According to rev-vdW-DF2, Ru(acac)2(CO)2 adsorbed on Ru(0001) precovered with 5.7 NH per nm² (1.59 nm² cell, acac: acetylacetonate) has a total net Bader charge summed over the adsorbate atoms of -1.16 e, a ΔΦ_ads of -0.43 eV and a highest harmonic vibrational frequency of the adsorbate of 3110 cm^-1.
According to r2SCAN, Cu at the Mg position (Cu_Mg) in magnesia (MgO) (charge state -1) has a d_Cu–O (6 nearest O) of 2.22 Å and a Cu–O bond-stretching force constant (6 nearest O neighbours) of 1.4 eV/Å².
At the r2SCAN-D4//ωB97X-D3(BJ) level, the gas-phase dissociative ionization e⁻ + MgCp(SMe) → MgCp + SMe⁺ + 2 e⁻ (remark: not checked against measurements) shows an Eth (thermochemical, 0 K) of 12.19 eV.
According to PBEsol + Boltzmann transport with a constant relaxation time, CaCu₂Sn₂ intermetallic (space group C2/m, monoclinic) (r2SCAN-relaxed structure, b < c < a) (remark: the same calculation in r2SCAN missed its lab check on Hall coefficients for a constant mean free path) has an ordinary Hall effect (OHE) coefficient averaged over orientations at 295 K (weak field, negative for electrons) of 1.68 ×10⁻¹⁰ m³/C.
At the ωB97M-V/SMD//B3LYP-D4 level, the breaking of the Si-O bond in a cluster model of SiO₂, Si(OSiH₃)₃-OH, on reaction with HF in the aqueous phase (plus 3 explicit H2O, etchant conc. 1 M, proceeding associatively) (remark: this method missed its lab check) shows a ΔG‡(25 °C, largest rise from reactants or any earlier minimum) of 59.2 kJ/mol, a log10 of the Eyring rate constant per bond (s⁻¹) at 25 °C and 1 M etchant of 2.4 and a decimal logarithm of the second-order Eyring rate coefficient per bond in dm³ mol⁻¹ s⁻¹ at 25 °C and infinite dilution of 2.4.
According to r2SCAN + Boltzmann transport, H-covered fcc Cu(100), 7.8 H atoms nm⁻², random deposition followed by annealing (arithmetic mean, n = 2 samples, simulation cell 102 Å² in area) (remark: this method missed its lab check; the samples are probably one ordered structure) has a non-specularity 1 − p of electron scattering (0 if specular) of 0.730 and an excess resistivity × film thickness per surface, thick-film limit of 8.33 μΩ cm nm.
At the PBEsol + Boltzmann transport level, YIr2Si2 (space group I4/mmm) (remark: the same calculation in r2SCAN missed its lab check) shows a phonon-limited electrical resistivity along a at 373 K of 31.3 μΩ·cm, a c-axis phonon-limited resistivity at 373 K of 13.9 μΩ·cm and a ρph,avg at 373 K (average over directions) of 22.1 μΩ·cm.
At the B3LYP-D4/C-PCM with no outer waters level, aqueous [Ru(NH3)5(H2O)]²⁺ (octahedral, singlet) shows an oxygen–hydrogen bond length for the most positive hydrogen of 0.971 Å, a zero-point energy (ZPE) of 576.5 kJ/mol and a number of atoms coordinated to Ru of 6.
According to r2SCAN+rVV10, the etch step (*Si)2SiCl2 + F2(g) → (*Si)SiCl2F + *SiF (F2 breaking the Si-Si back bond; once the site has reacted with 1 Cl2) on Si(111), with one Cl on each top Si atom (1.15 nm² cell) (remark: not checked against measurements; an adsorbed atom starts beneath the surface; includes the strain of a crowded layer; other bonds change too) has an energy change from the separated reactants to the product of -7.67 eV.
At the HSE06 level, Re at the Si position (Re_Si) in beta-silicon nitride (space group P6₃/m, hexagonal) (total magnetic moment 2 μB for q = +1 and 1 μB for q = 0) shows an E(+/0) - E_VBM of 2.16 eV and an E_CBM - E(+/0) of 3.60 eV.
According to HSE06, interstitial N in 2H-WS2 (space group P63/mmc) (remark: a lower state may be missing; this method missed its lab check) has an E(0/-) - E_VBM of 0.67 eV and an E_CBM - E(0/-) of 0.92 eV.
According to PBEsol ΔSCF on r2SCAN+rVV10 geometries, a C atom (bonded to 3 H and N; one of 4 alike) of intact adsorbed SiMe2(NMe2)2 on W(110) (clean surface) (coverage 0.88 × 10¹⁴ cm⁻²) (remark: not checked against measurements; at best metastable, as a reacted form is lower) has a C 1s core-level shift relative to C bonded to 3 H and N in gas-phase SiMe2(NMe2)2 after adding the work function of the adsorbate-free surface of -0.29 eV.
According to HSE06 (relaxed in HSE06), interstitial O in amorphous In-Ga oxide (In:Ga = 1:2) (at a site where it rests at charge 0 as a peroxide ion, with O bonded to Ga at 2.00 Å, In at 2.27 Å, and O bonded to Ga at 1.91 Å, Ga at 2.02 Å) (remark: a learned potential made the glass; not checked against measurements, and a related check on crystals missed; the RPA puts such levels lower in energy; one site in one model) has an E_CBM - E(0/2-) of 1.22 eV.
At the r2SCAN level, an interstitial H atom (Hᵢ) in gallium(III) phosphide (GaP) (ground-state structure at each charge state q) (remark: not checked against measurements) shows a lowest principal value of the defect elastic dipole, q = -1, Fermi energy at the valence-band maximum (expansion positive) of -0.1 eV, a second-largest principal value of the elastic dipole tensor Pij at q = -1 with the Fermi level at the valence band edge (positive sign for expansion) of 2.0 eV and a most positive principal value of the elastic dipole tensor for charge state -1, Fermi level pinned at the VBM (positive for an expansive defect) of 2.0 eV.
According to DD-PBE0 on HSE06 geometries, a vacancy of Ga in wurtzite GaN (space group P63mc) (charge 0, spin 3/2, about C3v symmetry, nucleus: Ga with 4 N at 1.92 to 1.95 Å, 1.92 Å from the atom with the most spin, mean of 3 alike) has a ⁶⁹Ga quadrupole coupling constant of -7.05 MHz and a N↑ − N↓ in the atom's Voronoi cell of -0.002 electrons.
At the r2SCAN level, an In atom (bonded to 6 O; 3.20 Å from the defect) at an O vacancy holding one H (charge +1; as H on metal; the missing O was bonded to 1 In and 2 Zn; nearest metals Zn at 1.8 Å, In at 2.2 Å, Zn at 2.3 Å, In at 2.8 Å and Ga at 3.1 Å) in melt-quenched amorphous InGaZnO₄ (quench rate 270 K/ps) (remark: not checked against measurements; a learned potential made the glass; includes a lasting rearrangement of the glass; without the cell's charged background, about 0.2 eV higher per unit of positive charge; with the core hole its sign may differ) shows an initial-state In 1s core-level binding energy shift relative to the In average in the defect-free film of 0.40 eV and an initial-state In 1s core-level shift (CLS) from the same atom's binding energy in the pristine structure of 0.27 eV.
At the r2SCAN-D4//ωB97X-D3(BJ) level, the gas-phase dissociative ionization e⁻ + EtOH → OEt + H⁺ + 2 e⁻ (parent molecule: ethanol) (remark: a structure keeps a stray imaginary mode) shows an Eth (thermochemical, 0 K) of 17.73 eV.
At the B2GP-PLYP-D3(BJ)//ωB97X-D3(BJ) level, the gas-phase dissociative ionization e⁻ + WCl3Br2 → WCl2Br2 + Cl⁺ + 2 e⁻ (remark: not checked against measurements) shows an Eth (thermochemical, 0 K) of 15.74 eV.
At the B2GP-PLYP-D3(BJ)//ωB97X-D3(BJ) level, the reaction GeHCl₂(g) + e⁻ → GeHCl⁻(g) + Cl(g) (remark: not checked against measurements) shows an Eth (thermochemical, 0 K) of 1.32 eV.
According to PBE0-D3(BJ)//ωB97X-D3(BJ), the gas-phase dissociative electron attachment e⁻ + AlH2(NMe3) → AlH(NMe3) + H⁻ (remark: not checked against measurements) has an Eth (thermochemical, 0 K) of 1.96 eV.
According to PBEsol, RP-phase Sr₃Ti₂O₇ co-doped with 1 La at the Sr site and 1 Sc at the Ti site per 2 f.u. (lowest arrangement found, stress-free, space group P1, the ideal Ruddlesden-Popper cell's axes a ≤ b) (remark: not checked against measurements) has a unit-cell edge length a of 3.927 Å, a cell length b of 3.940 Å, a lattice parameter c of 20.286 Å, a unit-cell volume per formula unit (V/Z) of 156.95 Å³, a mean octahedron–anion–octahedron bond angle of 171.0 ° and a largest absolute difference between a cell angle and 90° of 0.3 °.
At the ωB97X-D3(BJ) level, gaseous Mo(PF3)⁺ (sextet, cation of: (trifluorophosphine)molybdenum) shows a Hirshfeld atomic charge of Mo of 0.70 e, a Hirshfeld charge q(PF₃) of 0.30 e, a Hirshfeld spin on Mo of 4.78 and a Hirshfeld spin population on the trifluorophosphine ligand of 0.22.
According to rev-vdW-DF2, adsorbed AlHCl₂ on Mo(110) (remark: this method missed its lab check on binding energies; some starts fell apart, so it may be short-lived) has a harmonic free energy of adsorption at 10 Pa and 200 °C of -1.34 eV, a harmonic free energy of adsorption at 10 Pa and 300 °C of -1.08 eV and a harmonic free energy of adsorption at 10 Pa and 400 °C of -0.83 eV.
At the a mean-field microkinetic model on r2SCAN+rVV10//rev-vdW-DF2 (worse than guessing on published processes) level, TaCl₅/SiH₂I₂ thermal ALD of TaSi₂ (TaCl₅ dosed first) on Si-terminated TaSi₂(10-12) (doses: 10 Pa for 2 s then 100 Pa for 10 s, with 5 s purges) (remark: this model missed its lab check; some by-products' volatility is assumed; no growth of TaSi2; that may be false, as this functional puts deposition too far uphill) shows a net Si GPC at 200 °C of 0.00 atoms/nm², a net Ta GPC at 200 °C of 0.00 atoms/nm², a net Si GPC at 300 °C of 0.035 atoms/nm², a net Ta GPC at 300 °C of 0.018 atoms/nm², a net Si GPC at 400 °C of 0.021 atoms/nm² and a net Ta GPC at 400 °C of 0.011 atoms/nm².
According to r2SCAN + T-matrix and Boltzmann transport, Mo at the Sn position (Mo_Sn) in rutile stannic oxide (space group P4₂/mnm, tetragonal) (q = +2, defect density 1×10²⁰ cm⁻³, without phonon-carrier scattering, orientational average) (remark: this method missed its lab check on dopants that give free carriers; the defect's scattering is probably a little low; the change in the bonds probably reaches beyond the atoms calculated) has a lattice thermal conductivity κL at 200 K of 49.9 W/m-K, a lattice thermal conductivity κL at 400 K of 25.8 W/m-K and a lattice thermal conductivity κL at 600 K of 17.5 W/m-K.
According to transition-state theory on rev-vdW-DF2//r2SCAN+rVV10 (no better than guessing on published processes), the initial uptake of trimethylaluminium with no inhibitor on Cu2O(100) with 5.6 bridging OH per nm² (a model of copper's native oxide) versus amorphous SiO2 with 4.1 OH per nm² (precursor at 10 Pa) (remark: this method missed its lab check on sticking probabilities; first steps on ideal surfaces, not a film's selectivity; one patch of a glass that a learned potential made; the slab has a lower form; this approach missed its lab check on selectivity) has a log₁₀(r(oxidised Cu)/r(SiO₂)), T = 150 °C of 0.0, a log₁₀(r(oxidised Cu)/r(SiO₂)), T = 250 °C of 0.0 and a log₁₀(r(oxidised Cu)/r(SiO₂)), T = 350 °C of -0.1.
At the PBEsol on HSE06 geometries level, a Hf-site vacancy (V_Hf) in ordered Hf₀.₅Zr₀.₅O₂ (space group Pc, monoclinic) (polar orthorhombic phase, Hf and Zr in alternate (001) planes, charge -3, spin 1/2, about C1 symmetry, nucleus: Zr with 7 O at 2.03 to 2.31 Å, 4.14 Å from the atom with the most spin) (remark: this charge is never the stable one; the isotropic part is numerically unsure by about 3 MHz; the isotropic part lacks core polarization) shows an isotropic component of the ⁹¹Zr hyperfine tensor of -17.0 MHz.
At the transition-state theory on rev-vdW-DF2//r2SCAN+rVV10 (no better than guessing on published processes) level, the initial uptake of bis(tert-butylimido)bis(dimethylamido)molybdenum after the inhibitor bis(dimethylamino)dimethylsilane (100 Pa; a layer with a one-molecule gap in each cell wherever it stays) on bare TiN(100) versus amorphous SiO2 with 4.1 OH per nm² (precursor at 10 Pa) (remark: this method missed its lab check on sticking probabilities; first steps on ideal surfaces, not a film's selectivity; one patch of a glass that a learned potential made; the slab has a lower form; this approach missed its lab check on selectivity; uptake on SiO2 is rough; uptake on TiN(100) may be too high) shows a log10 of the uptake rate on TiN(100) over that on SiO₂ at 150 °C of 9.0 and a log10 of the uptake rate on TiN(100) over that on SiO₂ at 250 °C of 9.6.
According to ωB97M-V with measured sublimation enthalpies and rev-vdW-DF2's formation energy of the solid, the reaction Ru(acac)3(g) + SiH3CH3(g) → RuSi(s) + 2 CH2CCCCH2(g) + 6 CO(g) + 19/2 H2(g) (acac: acetylacetonate) (remark: this method missed its lab check) has a reaction enthalpy at 298 K of 13.13 eV.
According to r2SCAN+rVV10, the reaction C5H13O2Si* → C3H7* + C2H6O2Si* at a full inhibitor layer of trimethoxy(propyl)silane (bound by Si(nPr)(OMe)3 → SiC5H13O2* + CH3O*; 1.7 per nm²) on pristine TiN(100) (1.78 nm² periodic slab model) (remark: this method missed its lab check on layers' densities and losses; an unconfirmed saddle; the saddle may be that of another motion) has an activation energy of 1.63 eV.
At the HSE06 level, interstitial H in amorphous In-Ga-Zn oxide (In:Ga:Zn = 3:1:1) (168-atom sample no. 8, Fermi level at the conduction band minimum, against ½H2) (remark: a learned potential made the glass; not checked against measurements) shows a formation energy E^f[X^q] of the lowest-energy site, q = +1 of -1.56 eV and a formation energy at the energetically preferred site for net charge -1, taking only the hydride form for the -1 state of 1.12 eV.
According to r2SCAN+rVV10, a freestanding HfO₂ membrane with (-101) faces and 8 cation layers, derived from the monoclinic P21/c polymorph (1 O per face in a 35 Å² surface unit cell, each replaced with 2 Cl) (remark: not checked against measurements) has a longitudinal surface stress along the 5.18 Å edge of the surface cell (negative if compressive) of 1.03 N/m, an in-plane surface stress normal to the 5.18 Å lattice vector (positive = tensile) of 0.79 N/m and a magnitude of the surface shear stress along the 5.18 Å cell edge of 0.01 N/m.